* monoclinic HfO2(-111) hydroxylated to 2.3 bridged and 2.3 terminal OH groups/nm², O atom (in C2H7HfO3; bonded to C and Hf, and to Hf of the surface; one of 2 alike) of the adsorbed product of the step O-Hf(OMe)3* + H2O → O-Hf(OH)(OMe)2* + MeOH (earlier: Hf(OMe)4 monomer binds at O-H and loses OMe as MeOH), 0.76 nm⁻² coverage: PBEsol ΔSCF on r2SCAN+rVV10 geometries (remark: not checked against measurements; the product may have lower forms) core-level O 1s binding-energy shift (relative to O bonded to C and Hf in gaseous Hf(OMe)4) 0.02 eV